Computed values

Ir<sub>2</sub>Ni<sub>3</sub>(10-11) surface [R-3m], 6.8 Å film by GGA-PBEsol → density of states within about 0.2 eV of the Fermi level 1.786 states/eV per atom, spin polarisation near the Fermi level -23.90 %, largest spin moment on one atom 0.609 μB
Hf<sub>2</sub>NbVN<sub>4</sub>(010) surface [Cm], 4.7 Å film by GGA-PBEsol → density of states within about 0.2 eV of the Fermi level 0.650 states/eV per atom
Y<sub>2</sub>SnC [P6<sub>3</sub>/mmc] by r²SCAN+SOC → density of states within about 0.2 eV of the Fermi level 0.300 states/eV per atom
Hf<sub>2</sub>AlB<sub>6</sub>, (10-10) thin film, about 9 Å thick ({11-20} on the underlying hexagonal axes), with Nb for the outermost Hf by HSE → density of states within about 0.2 eV of the Fermi level 0.250 states/eV per atom
Mo4BSi [P4/mcc], (101) surface, 9.2 Å film by mTASK → density of states within about 0.2 eV of the Fermi level 0.443 states/eV per atom
TiW<sub>2</sub>Mn(110) surface [F-43m], 4.3 Å film by optB86b-vdW → density of states within about 0.2 eV of the Fermi level 1.060 states/eV per atom
InSnBi, (100) thin film, about 9 Å thick by HSE (remark: doubtful) → density of states within about 0.2 eV of the Fermi level 0.423 states/eV per atom
ZrRhPdAl [I-4m2], (100) surface, 8.3 Å film by optB86b-vdW → density of states within about 0.2 eV of the Fermi level 0.633 states/eV per atom
Ca<sub>4</sub>Ga<sub>2</sub>N(101) surface [I4<sub>1</sub>/amd], 9.3 Å film by WC → density of states within about 0.2 eV of the Fermi level 0.341 states/eV per atom
Ag4Al3 [Immm], (100) surface, 7.6 Å film by LDA → density of states within about 0.2 eV of the Fermi level 0.306 states/eV per atom
SnSi<sub>4</sub>C<sub>3</sub>Ge<sub>2</sub> [Imm2] by rev-vdW-DF2 → density of states within about 0.2 eV of the Fermi level 0.173 states/eV per atom
MnFe2Ni [P4mm], (110) surface, 3.4 Å film by HSE → density of states within about 0.2 eV of the Fermi level 0.360 states/eV per atom, spin polarisation near the Fermi level -23.46 %, largest spin moment on one atom 4.101 μB
γ-SrRh<sub>2</sub>As<sub>2</sub>(100) surface, 8.1 Å film by GGA-PBEsol → density of states within about 0.2 eV of the Fermi level 0.397 states/eV per atom
HfTi<sub>2</sub>C(100) surface [Cmmm], 6.9 Å film by HSE → density of states within about 0.2 eV of the Fermi level 0.736 states/eV per atom
V<sub>2</sub>Pt(110) surface [I4/mmm], 9.3 Å film by GGA-PBEsol → density of states within about 0.2 eV of the Fermi level 1.292 states/eV per atom
MoCuAl<sub>4</sub>(101) surface [P4/mmm], 13.5 Å film by HISS (remark: doubtful: the cells may differ in a second way, such as a distortion that only some of them made, so their differences needn't come from the stated change) → density of states within about 0.2 eV of the Fermi level 0.397 states/eV per atom
MnNi3Ga2 [P-3m1] by GGA-PBEsol → density of states within about 0.2 eV of the Fermi level 0.591 states/eV per atom, spin polarisation near the Fermi level -26.20 %, largest spin moment on one atom 3.271 μB
CaRuIrSi2 [I-4m2] by r²SCAN → density of states within about 0.2 eV of the Fermi level 0.462 states/eV per atom
CaHgSn(10-10) surface [P6<sub>3</sub>mc], 8.3 Å film by HSE → density of states within about 0.2 eV of the Fermi level 0.420 states/eV per atom
Y<sub>3</sub>AgCu<sub>2</sub>(110) surface [P4/mmm], 7.4 Å film by GGA-PBEsol → density of states within about 0.2 eV of the Fermi level 0.909 states/eV per atom
La<sub>5</sub>RuSn<sub>2</sub>(010) surface [Pbam], 18.7 Å film by r²SCAN → density of states within about 0.2 eV of the Fermi level 0.896 states/eV per atom
RuNiSi, (001) thin film, about 10 Å thick (on the ordered crystal's own axes) by HISS → density of states within about 0.2 eV of the Fermi level 0.403 states/eV per atom
Ti<sub>3</sub>Ta<sub>2</sub>Ru<sub>4</sub>Co(110) surface [P4mm], 8.6 Å film by HSE → density of states within about 0.2 eV of the Fermi level 0.416 states/eV per atom
Fe<sub>2</sub>CoPdNi<sub>2</sub>(100) surface [C2/m], 3.8 Å film by GGA-PBEsol → density of states within about 0.2 eV of the Fermi level 1.314 states/eV per atom, spin polarisation near the Fermi level -75.84 %, largest spin moment on one atom 2.975 μB
Hf2CoN2 [I4/mmm], (001) surface, 11.6 Å film by LDA → density of states within about 0.2 eV of the Fermi level 0.412 states/eV per atom
ThIrSi<sub>3</sub>(100) surface [I4mm], 4.2 Å film by r²SCAN+D3(BJ)-ATM+SOC → density of states within about 0.2 eV of the Fermi level 0.465 states/eV per atom
Y5Ir2, (001) film, about 7 Å thick, with Co for the outermost Ir by HSE12+SOC → density of states within about 0.2 eV of the Fermi level 0.667 states/eV per atom
Cu<sub>2</sub>Si(10-10) surface [P-62m], 15.9 Å film by HISS → density of states within about 0.2 eV of the Fermi level 0.236 states/eV per atom
LaPd<sub>2</sub>Ga<sub>2</sub>(100) surface [P4/nmm], 4.4 Å film by GGA-PBEsol (remark: doubtful) → density of states within about 0.2 eV of the Fermi level 0.714 states/eV per atom
TiTa<sub>2</sub>NbC<sub>4</sub>(100) surface [I-4m2], 11.0 Å film by HSE12s → density of states within about 0.2 eV of the Fermi level 0.334 states/eV per atom
Zr3Ti2Ag [P4/mmm], (110) surface, 10.8 Å film by GGA-PBEsol → density of states within about 0.2 eV of the Fermi level 1.429 states/eV per atom
FePt<sub>2</sub>(001) surface [I4/mmm], 11.3 Å film by GGA-PBEsol → density of states within about 0.2 eV of the Fermi level 0.816 states/eV per atom, spin polarisation near the Fermi level -26.98 %, largest spin moment on one atom 3.047 μB